When Zr2SSe2Te in P3m1 is calculated with HSE06+D3(BJ), the bulk modulus is 41 GPa.

When hafnium zirconium titanium sulfide (HfZrTiS₆) in #8 (under uniaxial strain of +1.2% in the [010] direction) is calculated with rev-vdW-DF2, the calculated band gap is 0.49 eV.

When strontium copper zinc oxide (Sr₂CuZnO₄) in #123 (+1% equibiaxial strain in (001)) is calculated with LDA, the density of states within about 0.2 eV of the Fermi level is 0.090 states/eV per atom.

We ran PET-OMat-S (machine-learned potential) on intermetallic NbAlCo₄ in #216 and found that its lowest optical phonon at the zone centre (negative if imaginary) is -35.39 cm⁻¹.

We ran HSE06 on intermetallic In₃AuBi₄ in #121 (in the unit cell of In₃AuSb₄) and found that its calculated band gap is 0.00 eV.

When Co3Ni5 in P2/m is calculated with mBEEF, the density of states within about 0.4 eV of the Fermi level is 0.859 states/eV per atom, the spin polarisation near the Fermi level is -67.92 % and the largest spin moment on one atom is 1.957 μB.

We ran HISS on intermetallic Sr₂Cu in #140 (in the unit cell of Sr₂Au) and found that its density of states within about 0.2 eV of the Fermi level is 0.667 states/eV per atom.

We ran PET-OMat-S (machine-learned potential) on HfTiNbAu in P4mm and found that its formation energy is -0.29 eV per atom.